| formula | symmetry | functional | result |
|---|---|---|---|
| orthorhombic La2PdIrGa4 | No. 38 | hybrid DFT (HSE06) | calculated band gap 0.0 eV |
| tetragonal Sn4PbGeSi2 | No. 82 | GFN1-xTB (tight binding) | bulk modulus B 61 GPa |